{"compound": "the reaction CH3CH* → CH3C* + H* on Ni-terminated δ-Ni2Si(100) (axes b < a < c)", "method": "optB88-vdW//rev-vdW-DF2", "remark": "not checked against measurements", "reaction energy for separately adsorbed reactants and products [eV]": 0.43}
{"compound": "elementary step Mo(CH₂CHCHCH₂)₂* + O* → Mo(CH₂CHCHCH₂)(CH₂CHCCH₂)* + OH* on Mo(110)", "method": "RPBE//rev-vdW-DF2", "remark": "this method puts whole depositions too far uphill", "reaction energy for separately adsorbed reactants and products [eV]": 0.88}
{"compound": "the reaction CH3CH2CH* → CH3CH2C* + H* on Al-terminated θ-CuAl2(001)", "method": "optB88-vdW//rev-vdW-DF2", "remark": "not checked against measurements", "reaction energy for separately adsorbed reactants and products [eV]": 0.30}
{"compound": "bare (100) face of TiN", "system": "reaction Mo(MeCp)(CO)2(NO) → Mo(MeCp)(CO)(NO)* + CO* (Mo(MeCp)(CO)2(NO) = dicarbonyl(methylcyclopentadienyl)(nitrosyl)molybdenum), 1.16 nm² cell", "method": "rev-vdW-DF2//r2SCAN+rVV10", "remark": "not checked against measurements", "reaction energy from the separated reactants to the adsorbed products [eV]": -1.59}
{"compound": "amorphous Si₂N₂O slab bearing NH₂ (1.7 nm⁻²), OH (3.4 nm⁻²) and NH (3.4 nm⁻²)", "system": "reaction N-H* + SiCl4 → N-SiCl3* + HCl, 1.18 nm² cell", "method": "optB88-vdW//r2SCAN+rVV10", "remark": "not checked against measurements; its edge-sharing tetrahedra may be unusually reactive; one patch of a glass that a learned potential made; the adsorbed by-product has given its proton to another atom; the slab has a lower form", "reaction energy from the separated reactants to the adsorbed products [eV]": -1.01, "energy required to desorb the gaseous product [eV]": 0.84}
{"compound": "bare Al(111)", "system": "reaction MoOCl4 → MoOCl3* + Cl* (dissociative adsorption), 1.10 nm² cell", "method": "r2SCAN+rVV10", "remark": "not checked against measurements", "energy of the product relative to the separated reactants [eV]": -3.17}
{"compound": "hydrogen transfer from adsorbed CCHC to the Si-terminated TiSi(210) surface (b < c < a setting) to form adsorbed CCC", "method": "r2SCAN+rVV10//rev-vdW-DF2", "remark": "not checked against measurements", "reaction energy for separately adsorbed reactants and products [eV]": 0.58}
{"compound": "surface decomposition of SiH₃I* to SiH₂I* + H* on the Si termination of NiSi₂(111)", "method": "optB88-vdW//rev-vdW-DF2", "remark": "not checked against measurements", "reaction energy for separately adsorbed reactants and products [eV]": -0.79}
{"compound": "NiAl(110) with 9.7 F per nm² on its terrace", "system": "etch step *NiF + *F → NiF2(g) (the Ni is an adatom, and takes F from the terrace), 0.92 nm² cell", "method": "r2SCAN+rVV10", "remark": "not checked against measurements; other bonds change too; the open-shell product is less sure", "ΔE to the separated products [eV]": 3.27, "ΔE_des of the gaseous product [eV]": 3.49, "product desorption energy from the most stable adsorption geometry found [eV]": 3.52}
{"compound": "the reaction CH* → C* + H* on Co(0001)", "method": "RPBE//rev-vdW-DF2", "remark": "not checked against measurements", "reaction energy for separately adsorbed reactants and products [eV]": 0.44}
{"compound": "clean 2×1-reconstructed Si(001) surface with one P impurity just beneath the reaction site", "system": "reaction BH3(g) → BH2* + H* (dissociative adsorption) at the two atoms of one dimer (bare Si and bare Si), 2.36 nm² cell", "method": "RPBE//r2SCAN+rVV10", "remark": "not checked against measurements", "energy of the product relative to the separated reactants [eV]": -1.59}
{"compound": "dissociation of adsorbed CH₃CO into adsorbed CH₃C and adsorbed O on the Ru/Si-terminated (110) surface of CsCl-type RuSi", "method": "rev-vdW-DF2", "remark": "not checked against measurements", "reaction energy for separately adsorbed reactants and products [eV]": -0.20}
{"compound": "surface reaction H₂* + Cl* → HCl* + H* on the Al/Sc-terminated Al₃Sc(111) surface", "method": "optB88-vdW//rev-vdW-DF2", "remark": "not checked against measurements", "reaction energy for separately adsorbed reactants and products [eV]": 1.27}
{"compound": "reaction cyclo[C(CH2CH3)CH2CH2CHCH]* → EtCpH* + H* on Ni/Si-terminated NiSi(111)", "system": "EtCpH: 1-ethylcyclopentadiene", "method": "r2SCAN+rVV10//rev-vdW-DF2", "remark": "not checked against measurements", "reaction energy for separately adsorbed reactants and products [eV]": 0.20}
{"compound": "bare C54-TiSi2(001)", "system": "reaction [C4H9S]* + MoCl5 → Cl* + [C4H9S]MoCl4 at a full inhibitor layer of butanethiol (bound by BuSH → C4H9S* + H*; 5.1 per nm²), 1.57 nm² cell", "method": "r2SCAN+rVV10", "remark": "not checked against measurements; other bonds change too; the slab has a lower form", "reaction energy from the separated reactants to the adsorbed products [eV]": -1.86, "ΔE, separated reactants → separated products [eV]": -0.17}
{"compound": "reaction Al(CH3)(Cp)* → Al(CH3)* + (Cp)* on Al/Ir-terminated IrAl(110)", "method": "RPBE//rev-vdW-DF2", "remark": "this method puts whole depositions too far uphill", "reaction energy for separately adsorbed reactants and products [eV]": -0.05}
{"compound": "elementary step CH₃C(O)CHCHCHCH* + O* → CH₃C(O)CHCCHCH* + OH* on Ir(111)", "method": "RPBE//rev-vdW-DF2", "remark": "not checked against measurements", "reaction energy for separately adsorbed reactants and products [eV]": -0.08}
{"compound": "elementary step CH₃CO* + * → CH₃C* + O* on Ni(111)", "method": "RPBE//rev-vdW-DF2", "remark": "not checked against measurements", "reaction energy for separately adsorbed reactants and products [eV]": -0.42}
{"compound": "hydrogen-covered silicon (001) 2×1 surface", "system": "reaction Cl(g) + H* → HCl(g) (abstraction by a radical) at a surface Ge atom next to Ge, 2.36 nm² cell", "method": "rev-vdW-DF2//r2SCAN+rVV10", "remark": "not checked against measurements", "energy of reaction between isolated reactants and isolated products [eV]": -1.46, "energy of reaction from isolated reactants to adsorbed products, before any product desorbs [eV]": -1.68, "energy of desorption of the gaseous product [eV]": 0.22}
{"compound": "SiF₂I* dissociation to SiF₂* + I* over the hexagonal MoSi₂(101̄1) surface with Si termination", "method": "r2SCAN+rVV10//rev-vdW-DF2", "remark": "not checked against measurements; the surface itself rearranges", "reaction energy for separately adsorbed reactants and products [eV]": -0.72}
{"compound": "monoclinic ZrO₂(1̄11), hydroxylated (4.5 bridging OH per nm²)", "system": "reaction [C6H5N]H* + HfCl4 → [C6H5N]HfCl3* + HCl at a full inhibitor layer of aniline (bound by aniline + OH* → C6H6N* + H2O; 2.3 per nm²), 1.33 nm² cell", "method": "optB88-vdW//r2SCAN+rVV10", "remark": "not checked against measurements", "ΔE, separated reactants → separated products [eV]": -0.79}
{"compound": "surface decomposition of Si₂H₆* to SiH₃SiH₂* + H* on the Si termination of TaSi₂(101̄2)", "method": "RPBE//rev-vdW-DF2", "remark": "not checked against measurements; an adsorbate has partly split", "reaction energy for separately adsorbed reactants and products [eV]": -0.35}
{"compound": "amorphous SiO2 with one OH group to six Si (modelled as Si36O75H6)", "system": "reaction Si-OH + HCl → Si-Cl + H2O of one molecule with one Si-OH bond, at one 1.62 Å bond picked as typical, with the attacked Si bonded to 4 O, and the leaving O to 1 H and 1 Si at an angle of 115° to the bond", "method": "r2SCAN on r2SCAN+rVV10 geometries", "remark": "the same calculation in r2SCAN+rVV10 missed its lab check on reaction energies; the glass is a bond-switching model", "net reaction energy (zero at infinitely separated molecule and glass, byproduct evolved as free gas, exothermic negative) [eV]": 0.39}
{"compound": "a-SiO₂ with a surface OH coverage of 4.1 per nm²", "system": "reaction [C4H9O3P]H* + Mo(NtBu)2(NMe2)2 → [C4H9O3P]Mo(NtBu)2(NMe2)* + HNMe2 (Mo(NtBu)2(NMe2)2 = bis(tert-butylimido)bis(dimethylamido)molybdenum) at a full inhibitor layer of butylphosphonic acid (bound by BuPO3H2 + OH* → PC4H10O3* + H2O; 3.4 per nm²), 1.45 nm² cell", "method": "optB88-vdW//r2SCAN+rVV10", "remark": "not checked against measurements; one patch of a glass that a learned potential made; the slab has a lower form", "reaction energy from the separated reactants to the adsorbed products [eV]": -1.37, "ΔE, separated reactants → separated products [eV]": -0.78}
{"compound": "SiHF₃_ad → SiF₃_ad + H_ad on RhSi(011) (MnP-type, Si-terminated, axes b < a < c)", "method": "r2SCAN+rVV10//rev-vdW-DF2", "remark": "not checked against measurements", "reaction energy for separately adsorbed reactants and products [eV]": -1.11}
{"compound": "the reaction MoF5* + SiH3* → MoF4* + SiH3F* on Si-terminated Mo3Si(110)", "method": "optB88-vdW//rev-vdW-DF2", "remark": "this method puts whole depositions too far uphill; a bond is so stretched that an adsorbate may be little more than its pieces", "reaction energy for separately adsorbed reactants and products [eV]": -1.05}
{"compound": "bare amorphous InGaZnO4", "system": "etch step (*F)2(*O)2(*OH)GaF → the surface without it + GaF3(g) (GaF3 leaving; once the site has reacted with 3 HF), 1.16 nm² cell", "method": "r2SCAN+rVV10", "remark": "not checked against measurements; one patch of a glass that a learned potential made; other bonds change too", "ΔE to the separated products [eV]": 3.58}
{"compound": "Si(100)-(2×1), with one Cl on each dimer atom", "system": "reaction SiCl4 → SiCl3* + Cl* (opening one of the surface's Si-Si bonds), 1.18 nm² cell", "method": "optB88-vdW//r2SCAN+rVV10", "remark": "not checked against measurements", "reaction energy before product desorption, relative to the separated reactants, with the surface annealed [eV]": 1.63}
{"compound": "BPSG (Si₂₈B₆P₄O₇₅ model, Si:B:P = 14:3:2)", "system": "reaction P-O + NH3 → P-NH2 + H-O of one molecule with one P-O bond, at one 1.57 Å bond picked as typical, with the attacked P bonded to 4 O, and the leaving O to 1 P and 1 Si at an angle of 138° to the bond", "method": "PBE0-D3(BJ) on r2SCAN+rVV10 geometries", "remark": "the same calculation in r2SCAN+rVV10 missed its lab check on reaction energies; the glass is a bond-switching model", "ΔE_rxn (vs. free molecule + empty glass, negative = favourable) [eV]": 0.36}
{"compound": "AlH₂(CH₃)* → AlH₂* + CH₃* on Al/Co-terminated CoAl(110)", "method": "r2SCAN+rVV10//rev-vdW-DF2", "remark": "this method puts whole depositions too far uphill; the slab's lower magnetic state isn't used", "reaction energy for separately adsorbed reactants and products [eV]": 0.59}
{"compound": "surface decomposition of Al(C₂H₅)Cl* to Al(C₂H₅)* + Cl* on the Al termination of RuAl(100)", "method": "r2SCAN+rVV10//rev-vdW-DF2", "remark": "this method puts whole depositions too far uphill", "reaction energy for separately adsorbed reactants and products [eV]": 0.63}
{"compound": "the reaction SiCl2(CH3)2* → SiCl(CH3)2* + Cl* on Cu(111)", "method": "r2SCAN+rVV10//rev-vdW-DF2", "remark": "not checked against measurements", "reaction energy for separately adsorbed reactants and products [eV]": -0.67}